Calculated properties

Q: What does r2SCAN meta-GGA give for CsNbV2O8 (space group P21/m)?
A: The ΔHf is -2.67 eV atom⁻¹.

Task: estimate the r2SCAN meta-GGA result for CrRh3Se4 (space group P-43m).
Answer: ΔHf -0.33 eV atom⁻¹

Q: What does r2SCAN meta-GGA give for La2Ag4Zn3In (space group P-4m2)?
A: The ΔHf is -0.28 eV atom⁻¹.

Q: What does r2SCAN meta-GGA give for Ti5Ga2Si2 (space group Cmce)?
A: The ΔHf is -0.62 eV atom⁻¹.

Task: estimate the r²SCAN+rVV10 result for La4SnAs2S (space group P2/m).
Answer: ΔHf -1.73 eV atom⁻¹

Q: What does r2SCAN meta-GGA give for RbFeHfS3 (space group P-1)?
A: The ΔHf is -1.43 eV atom⁻¹.

Task: estimate the r²SCAN+U result for MgMn4O8 (space group Pm).
Answer: ΔHf -2.05 eV atom⁻¹

Task: estimate the r2SCAN meta-GGA result for Nb12Pd3In (space group Pmmm).
Answer: ΔHf -0.13 eV atom⁻¹

Task: estimate the r²SCAN+rVV10 result for CsSr2PuCl8 (space group Pmmm).
Answer: ΔHf -2.64 eV atom⁻¹

Task: estimate the r²SCAN+rVV10 result for Y8AsTe3S3 (space group R-3m).
Answer: ΔHf -1.78 eV atom⁻¹

Task: estimate the r²SCAN+rVV10 result for neptunium pentafluoride (NpF5) (space group I4/m).
Answer: ΔHf -3.57 eV atom⁻¹

Task: estimate the r²SCAN+rVV10 result for Ga2SbTe4 (space group P4/nnc).
Answer: ΔHf -0.30 eV atom⁻¹

Q: What does r2SCAN meta-GGA give for Sr2MgAg2 (space group P4/mbm)?
A: The ΔHf is -0.23 eV atom⁻¹.

Task: estimate the r2SCAN meta-GGA result for MoFeRh6 (space group P4/mmm).
Answer: ΔHf -0.19 eV atom⁻¹

Q: What does r2SCAN meta-GGA give for Sn5As4P (space group I4/mmm)?
A: The ΔHf is -0.04 eV atom⁻¹.

Q: What does r²SCAN+rVV10 give for C18H18N4NiO6 (space group P-1)?
A: The ΔHf is -0.34 eV atom⁻¹.